Simulation summary

second transition state of HF2⁻-induced Ge-Ge bond cleavage in the Ge cluster model Ge(GeH3)(OH)2-GeH3 in aqueous solution, 1 further explicit water, etchant at 1 mol/L, associative path; at this point: Ge-Ge breaks; ωB97M-V/SMD//B3LYP-D4; Ge–Ge(leaving group) Wiberg bond index 0.08; IAO partial charge of the central Ge 1.37 e; IAO-derived partial atomic charge on the Ge being displaced -0.38 e
the first intermediate in the aqueous cleavage of the Ge-Ge bond of GeH2(GeH3)-GeH3 (a cluster model of germanium) by OH⁻, no further explicit waters, etchant at 1 mol/L, associative path; at this point: adduct; ωB97M-V/SMD//B3LYP-D4; Ge–Ge(leaving group) Wiberg bond index 0.96; IAO partial charge of the central Ge 0.46 e; IAO-derived partial atomic charge on the Ge being displaced 0.23 e; Wiberg bond index of the newly formed Ge–O bond 0.41
second transition state in the aqueous oxidation of the Ge-Ge bond of Ge(GeH3)2(OH)-GeH3 (a cluster model of germanium) by peracetic acid with HF, 3 further explicit waters, etchant at 1 mol/L, its parts already together, multistep oxidation; at this point: 2 Ge-O bonds form, Ge-Ge breaks and O-O breaks; ωB97M-V/SMD//B3LYP-D4 (remark: probably too high, as this functional overestimates saddles with a long O-O bond); Ge–Ge(leaving group) Wiberg bond index 0.69; IAO partial charge of the central Ge 0.52 e; IAO-derived partial atomic charge on the Ge being displaced 0.35 e; WBI(Ge–O, forming) 0.07